Hf4TlInC2 in P-6m2 was studied in r2SCAN meta-GGA, where its plasma frequency ω$_{p}$ equals 4.11 eV, its √⟨v_F²⟩ equals 6.99 ×10⁵ m/s, its product of electrical resistivity ρ and carrier mean free path λ equals 21.1 ×10⁻¹⁶ Ω m², its minimum unscreened plasma frequency equals 1.74 eV, its maximum plasma frequency equals 4.88 eV and its best-axis ρλ equals 15.3 ×10⁻¹⁶ Ω m².

Within r2SCAN meta-GGA, PdAu$_{3}$In in #63 is found to have a plasma frequency ω$_{p}$ of 6.50 eV, a √⟨v_F²⟩ of 10.3 ×10⁵ m/s, a product of electrical resistivity ρ and carrier mean free path λ of 12.6 ×10⁻¹⁶ Ω m², a minimum unscreened plasma frequency of 5.49 eV, a maximum plasma frequency of 7.20 eV and a best-axis ρλ of 10.5 ×10⁻¹⁶ Ω m².

Within r2SCAN meta-GGA, CaCuAl in #189 is found to have a plasma frequency ω$_{p}$ of 5.04 eV, a √⟨v_F²⟩ of 6.43 ×10⁵ m/s, a product of electrical resistivity ρ and carrier mean free path λ of 13.8 ×10⁻¹⁶ Ω m², a minimum unscreened plasma frequency of 4.80 eV, a maximum plasma frequency of 5.15 eV and a best-axis ρλ of 13.4 ×10⁻¹⁶ Ω m².

Within r2SCAN meta-GGA, Sc$_{2}$ZrNbO in #123 is found to have a plasma frequency ω$_{p}$ of 4.01 eV, a √⟨v_F²⟩ of 4.24 ×10⁵ m/s, a product of electrical resistivity ρ and carrier mean free path λ of 13.6 ×10⁻¹⁶ Ω m², a minimum unscreened plasma frequency of 3.48 eV, a maximum plasma frequency of 4.26 eV and a best-axis ρλ of 12.5 ×10⁻¹⁶ Ω m².

Within r2SCAN meta-GGA, HfPtGa$_{5}$ in #123 is found to have a plasma frequency ω$_{p}$ of 5.67 eV, a √⟨v_F²⟩ of 7.76 ×10⁵ m/s, a product of electrical resistivity ρ and carrier mean free path λ of 12.6 ×10⁻¹⁶ Ω m², a minimum unscreened plasma frequency of 4.29 eV, a maximum plasma frequency of 6.24 eV and a best-axis ρλ of 10.7 ×10⁻¹⁶ Ω m².

Within r2SCAN meta-GGA, Fe$_{2}$Pd$_{8}$Ag in #12 is found to have a plasma frequency ω$_{p}$ of 4.26 eV, a √⟨v_F²⟩ of 4.19 ×10⁵ m/s, a product of electrical resistivity ρ and carrier mean free path λ of 16.0 ×10⁻¹⁶ Ω m², a minimum unscreened plasma frequency of 3.95 eV, a maximum plasma frequency of 4.75 eV and a best-axis ρλ of 14.1 ×10⁻¹⁶ Ω m².

La$_{3}$Pt$_{4}$Sn$_{4}$ in #71 was studied in r2SCAN meta-GGA, where its plasma frequency ω$_{p}$ equals 3.46 eV, its √⟨v_F²⟩ equals 4.47 ×10⁵ m/s, its product of electrical resistivity ρ and carrier mean free path λ equals 19.3 ×10⁻¹⁶ Ω m², its minimum unscreened plasma frequency equals 2.59 eV, its maximum plasma frequency equals 4.02 eV and its best-axis ρλ equals 13.4 ×10⁻¹⁶ Ω m².

La$_{5}$Ni$_{2}$Ga$_{3}$ in #63 was studied in r2SCAN meta-GGA, where its plasma frequency ω$_{p}$ equals 1.96 eV, its √⟨v_F²⟩ equals 2.00 ×10⁵ m/s, its product of electrical resistivity ρ and carrier mean free path λ equals 27.8 ×10⁻¹⁶ Ω m², its minimum unscreened plasma frequency equals 1.72 eV, its maximum plasma frequency equals 2.24 eV and its best-axis ρλ equals 22.3 ×10⁻¹⁶ Ω m².

Ba$_{2}$Ca$_{2}$BiSbN in #107 was studied in r2SCAN+rVV10, where its plasma frequency ω$_{p}$ equals 2.29 eV, its √⟨v_F²⟩ equals 3.63 ×10⁵ m/s, its product of electrical resistivity ρ and carrier mean free path λ equals 35.7 ×10⁻¹⁶ Ω m², its minimum unscreened plasma frequency equals 1.98 eV, its maximum plasma frequency equals 2.43 eV and its best-axis ρλ equals 32.6 ×10⁻¹⁶ Ω m².

Y2Rh3ZnSi4 in P-4m2 was studied in r2SCAN meta-GGA, where its plasma frequency ω$_{p}$ equals 4.41 eV, its √⟨v_F²⟩ equals 5.03 ×10⁵ m/s, its product of electrical resistivity ρ and carrier mean free path λ equals 13.6 ×10⁻¹⁶ Ω m², its minimum unscreened plasma frequency equals 2.81 eV, its maximum plasma frequency equals 5.03 eV and its best-axis ρλ equals 10.7 ×10⁻¹⁶ Ω m².

Zr3CoSi2 in Pnma was studied in r2SCAN meta-GGA, where its plasma frequency ω$_{p}$ equals 1.75 eV, its √⟨v_F²⟩ equals 1.93 ×10⁵ m/s, its product of electrical resistivity ρ and carrier mean free path λ equals 33.6 ×10⁻¹⁶ Ω m², its minimum unscreened plasma frequency equals 1.27 eV, its maximum plasma frequency equals 2.32 eV and its best-axis ρλ equals 20.0 ×10⁻¹⁶ Ω m².

Pd4Cu2Ag3 in C2/m was studied in r2SCAN meta-GGA, where its plasma frequency ω$_{p}$ equals 5.73 eV, its √⟨v_F²⟩ equals 6.45 ×10⁵ m/s, its product of electrical resistivity ρ and carrier mean free path λ equals 11.8 ×10⁻¹⁶ Ω m², its minimum unscreened plasma frequency equals 5.43 eV, its maximum plasma frequency equals 6.21 eV and its best-axis ρλ equals 11.1 ×10⁻¹⁶ Ω m².

Within r2SCAN meta-GGA, Zr$_{8}$N$_{7}$ in #12 is found to have a plasma frequency ω$_{p}$ of 3.75 eV, a √⟨v_F²⟩ of 4.85 ×10⁵ m/s, a product of electrical resistivity ρ and carrier mean free path λ of 18.5 ×10⁻¹⁶ Ω m², a minimum unscreened plasma frequency of 3.41 eV, a maximum plasma frequency of 3.97 eV and a best-axis ρλ of 16.4 ×10⁻¹⁶ Ω m².

Ga$_{2}$CrTe$_{4}$ in #164 was studied in r2SCAN+rVV10, where its plasma frequency ω$_{p}$ equals 2.06 eV, its √⟨v_F²⟩ equals 3.65 ×10⁵ m/s, its product of electrical resistivity ρ and carrier mean free path λ equals 45.6 ×10⁻¹⁶ Ω m², its minimum unscreened plasma frequency equals 1.86 eV, its maximum plasma frequency equals 2.15 eV and its best-axis ρλ equals 41.5 ×10⁻¹⁶ Ω m².

Sc$_{4}$Ni$_{3}$Ga$_{16}$ in #123 was studied in r2SCAN meta-GGA, where its plasma frequency ω$_{p}$ equals 3.48 eV, its √⟨v_F²⟩ equals 5.05 ×10⁵ m/s, its product of electrical resistivity ρ and carrier mean free path λ equals 22.6 ×10⁻¹⁶ Ω m², its minimum unscreened plasma frequency equals 2.47 eV, its maximum plasma frequency equals 3.89 eV and its best-axis ρλ equals 18.5 ×10⁻¹⁶ Ω m².

SrAu$_{2}$Al$_{3}$ in #12 was studied in r2SCAN meta-GGA, where its plasma frequency ω$_{p}$ equals 4.46 eV, its √⟨v_F²⟩ equals 6.16 ×10⁵ m/s, its product of electrical resistivity ρ and carrier mean free path λ equals 16.5 ×10⁻¹⁶ Ω m², its minimum unscreened plasma frequency equals 3.25 eV, its maximum plasma frequency equals 5.54 eV and its best-axis ρλ equals 11.7 ×10⁻¹⁶ Ω m².